Simulation summary

HISS+SOC run on WGeSi in P4/mmm finished: density of states N(E) averaged over approximately EF ± 0.2 eV = 0.069 states/eV per atom
r²SCAN run on HfCrSi2C4 in P3m1 finished: density of states N(E) averaged over approximately EF ± 0.2 eV = 0.065 states/eV per atom, spin polarization ratio near the Fermi energy = 96.25 %, largest single-site spin moment (m_max) = 1.853 μB
r2SCAN+D3(BJ)-ATM run on Sc4AgAl3 in I4/mmm finished: density of states N(E) averaged over approximately EF ± 0.2 eV = 0.600 states/eV per atom
PBEsol run on Mo6GaSb in Pm-3 finished: density of states N(E) averaged over approximately EF ± 0.2 eV = 0.488 states/eV per atom, arithmetic mean of the Voigt and Reuss shear moduli = 119.9 GPa, Young's modulus (Voigt–Reuss–Hill average) = 308.9 GPa, elastic stiffness constant C11 = 444.4 GPa, elastic stiffness constant C12 = 142.8 GPa, elastic stiffness constant C44 = 102.8 GPa
LDA run on PdIn in P6/mmm finished: density of states N(E) averaged over approximately EF ± 0.2 eV = 0.430 states/eV per atom
HSE06 run on CuNb2Sb3 in P-4m2, +0.75% uniaxial strain along [001] finished: density of states N(E) averaged over approximately EF ± 0.2 eV = 0.445 states/eV per atom, ΔE vs. the undeformed cell = 0.922 meV/atom, uniaxial stress (tension positive) = 1.548 GPa
PBEsol run on AgCuAl2 in I-4m2 finished: density of states N(E) averaged over approximately EF ± 0.2 eV = 0.365 states/eV per atom, average vF = 8.847 10⁵ m/s, isotropically averaged Drude plasma energy = 7.988 eV, ωp (basal plane) = 8.264 eV, intraband plasma frequency ωp (E ∥ c) = 7.407 eV, direction-averaged resistivity scaling figure of merit (ρ0λ) = 8.074 10⁻¹⁶ Ω m²
HSE06 run on Ir3Au in R-3m finished: density of states N(E) averaged over approximately EF ± 0.2 eV = 0.694 states/eV per atom, average vF = 6.646 10⁵ m/s
PBEsol run on IrRhAl2 in Fm-3m finished: density of states N(E) averaged over approximately EF ± 0.2 eV = 0.331 states/eV per atom, average vF = 4.439 10⁵ m/s, isotropically averaged Drude plasma energy = 4.737 eV, direction-averaged resistivity scaling figure of merit (ρ0λ) = 16.89 10⁻¹⁶ Ω m²
SG4 run on Ba2CuNiGe6 in Amm2 finished: density of states N(E) averaged over approximately EF ± 0.2 eV = 0.326 states/eV per atom
LDA run on Sn4CdSe5 in I4, on the lattice of Sn4GeSe5 finished: density of states N(E) averaged over approximately EF ± 0.2 eV = 0.081 states/eV per atom
WC run on W2HfSi2C5 in P3m1 finished: density of states N(E) averaged over approximately EF ± 0.2 eV = 0.538 states/eV per atom
WC run on Sc2Sn in P63/mmc finished: density of states N(E) averaged over approximately EF ± 0.2 eV = 1.511 states/eV per atom
rVV10 run on CaZrTiPt2 in I-4m2 finished: density of states N(E) averaged over approximately EF ± 0.2 eV = 0.604 states/eV per atom
r²SCAN run on HfVCN in P-6m2 (remark: doubtful: the average over energy may be far from the value at the Fermi level itself, and can even change the other way) finished: density of states N(E) averaged over approximately EF ± 0.2 eV = 0.170 states/eV per atom
r2SCAN+rVV10 run on ZrNi4Sn in F-43m finished: density of states N(E) averaged over approximately EF ± 0.2 eV = 0.914 states/eV per atom
HSE12s run on V2MoCr in F-43m, +3% biaxial strain in the (001) plane finished: density of states N(E) averaged over approximately EF ± 0.2 eV = 0.789 states/eV per atom, average vF = 5.264 10⁵ m/s, ΔE vs. the undeformed cell = 26.06 meV/atom, avg. in-plane stress (+ = tension) = 11.27 GPa
PBEsol run on Ag2Ni3Sn2 in R-3m finished: density of states N(E) averaged over approximately EF ± 0.2 eV = 0.463 states/eV per atom, arithmetic mean of the Voigt and Reuss shear moduli = 37.42 GPa, Young's modulus (Voigt–Reuss–Hill average) = 102.5 GPa, elastic stiffness constant C11 = 217.0 GPa, elastic stiffness constant C12 = 137.9 GPa, elastic stiffness constant C13 = 75.62 GPa
optB88-vdW run on Nb3TiC2Sn2 in P3m1 finished: density of states N(E) averaged over approximately EF ± 0.2 eV = 0.489 states/eV per atom
LDA run on FeB-type hafnium monoboride finished: density of states N(E) averaged over approximately EF ± 0.2 eV = 0.495 states/eV per atom
LDA run on CrB-type niobium monoboride in Cmcm, -1.6% biaxial strain in the (001) plane finished: density of states N(E) averaged over approximately EF ± 0.2 eV = 0.231 states/eV per atom, average vF = 5.970 10⁵ m/s
optB88-vdW run on TiWAl in Cmcm finished: density of states N(E) averaged over approximately EF ± 0.2 eV = 0.721 states/eV per atom
LDA run on Sc4Ir2Au in R-3m finished: density of states N(E) averaged over approximately EF ± 0.2 eV = 0.528 states/eV per atom
r²SCAN run on Hf4SiC2As in P-6m2 finished: density of states N(E) averaged over approximately EF ± 0.2 eV = 0.332 states/eV per atom
SOGGA run on diiron carbide in I4/mcm, on the lattice of Fe2B finished: density of states N(E) averaged over approximately EF ± 0.2 eV = 0.798 states/eV per atom, spin polarization ratio near the Fermi energy = -24.23 %, largest single-site spin moment (m_max) = 1.849 μB
vdW-DF-C09 run on ordered CdS0.75Se0.25 in I4/mmm finished: density of states N(E) averaged over approximately EF ± 0.2 eV = 0.165 states/eV per atom
HSE06 run on Mg2Cu6C in Fm-3m (remark: doubtful) finished: density of states N(E) averaged over approximately EF ± 0.2 eV = 0.283 states/eV per atom
WC run on SrAg2P4 in I4/mmm, on the lattice of SrPd2P4 finished: density of states N(E) averaged over approximately EF ± 0.2 eV = 0.375 states/eV per atom
r²SCAN run on Cu3Au-type Pt3Cd, -0.8% biaxial strain in the (001) plane finished: density of states N(E) averaged over approximately EF ± 0.2 eV = 0.877 states/eV per atom, average vF = 4.525 10⁵ m/s, ΔE vs. the undeformed cell = 1.213 meV/atom, avg. in-plane stress (+ = tension) = -1.574 GPa
HSE06 run on CsCl-type CoSi in Pm-3m, +1% uniaxial strain along [001], other dimensions held finished: density of states N(E) averaged over approximately EF ± 0.2 eV = 0.103 states/eV per atom, spin polarization ratio near the Fermi energy = 46.20 %, largest single-site spin moment (m_max) = 1.082 μB, ΔE vs. the undeformed cell = 0.902 meV/atom, uniaxial stress (tension positive) = 3.014 GPa
TM run on Sn2Pb3Si3 in Cmm2, +1% biaxial strain in the (001) plane finished: density of states N(E) averaged over approximately EF ± 0.2 eV = 0.162 states/eV per atom
HSE06 run on CrB in Cmcm, +2.4% shear strain between [100] and [010] finished: density of states N(E) averaged over approximately EF ± 0.2 eV = 0.411 states/eV per atom, average vF = 4.966 10⁵ m/s, ΔE vs. the undeformed cell = 3.611 meV/atom, shearing stress (τ) = 6.021 GPa